{"formula": "gaseous PF4", "case": "name: phosphorus tetrafluoride", "xc": "ωB97M-V//ωB97X-D3(BJ)", "F 2p share of the orbital emptied by vertical ionization [%]": 37, "P 3s share of the orbital emptied by vertical ionization [%]": 31, "P 3p share of the orbital emptied by vertical ionization [%]": 26, "share of the orbital emptied by vertical ionization that lies outside the free atoms' occupied shells [%]": 5, "root-mean-square radius of the orbital emptied by vertical ionization [Å]": 1.4}
{"formula": "gaseous BiF3", "case": "name: bismuth trifluoride", "xc": "ωB97M-V//ωB97X-D3(BJ)", "F 2p share of the orbital emptied by vertical ionization [%]": 64, "Bi 6s share of the orbital emptied by vertical ionization [%]": 21, "Bi 6p share of the orbital emptied by vertical ionization [%]": 13, "root-mean-square radius of the orbital emptied by vertical ionization [Å]": 1.9}
{"formula": "gaseous GeHF3", "case": "name: trifluorogermane", "xc": "ωB97M-V//ωB97X-D3(BJ)", "F 2p share of the orbital emptied by vertical ionization [%]": 60, "H 1s share of the orbital emptied by vertical ionization [%]": 31, "root-mean-square radius of the orbital emptied by vertical ionization [Å]": 1.7}
{"formula": "gaseous CH3CHF2", "case": "name: 1,1-difluoroethane", "xc": "ωB97M-V//ωB97X-D3(BJ)", "F 2p share of the orbital emptied by vertical ionization [%]": 47, "C 2p share of the orbital emptied by vertical ionization [%]": 32, "H 1s share of the orbital emptied by vertical ionization [%]": 17, "root-mean-square radius of the orbital emptied by vertical ionization [Å]": 1.5}
{"formula": "gaseous CF3CH2CHF2", "case": "name: 1,1,1,3,3-pentafluoropropane", "xc": "ωB97M-V//ωB97X-D3(BJ)", "F 2p share of the orbital emptied by vertical ionization [%]": 52, "C 2p share of the orbital emptied by vertical ionization [%]": 32, "H 1s share of the orbital emptied by vertical ionization [%]": 12, "root-mean-square radius of the orbital emptied by vertical ionization [Å]": 1.7}
{"formula": "gaseous CF3SF5", "case": "name: trifluoromethylsulfur pentafluoride", "xc": "ωB97M-V//ωB97X-D3(BJ)", "F 2p share of the orbital emptied by vertical ionization [%]": 69, "C 2p share of the orbital emptied by vertical ionization [%]": 10, "S 3p share of the orbital emptied by vertical ionization [%]": 8, "C 2s share of the orbital emptied by vertical ionization [%]": 5, "share of the orbital emptied by vertical ionization that lies outside the free atoms' occupied shells [%]": 5, "root-mean-square radius of the orbital emptied by vertical ionization [Å]": 1.7}
{"formula": "gaseous BF3(NH3)", "case": "name: amminetrifluoroboron", "xc": "ωB97M-V//ωB97X-D3(BJ)", "F 2p share of the orbital emptied by vertical ionization [%]": 68, "N 2p share of the orbital emptied by vertical ionization [%]": 27, "root-mean-square radius of the orbital emptied by vertical ionization [Å]": 1.6}
{"formula": "gaseous PdF4", "case": "name: palladium tetrafluoride", "xc": "ωB97M-V//ωB97X-D3(BJ)", "F 2p share of the orbital emptied by vertical ionization [%]": 55, "Pd 4d share of the orbital emptied by vertical ionization [%]": 44, "root-mean-square radius of the orbital emptied by vertical ionization [Å]": 1.5}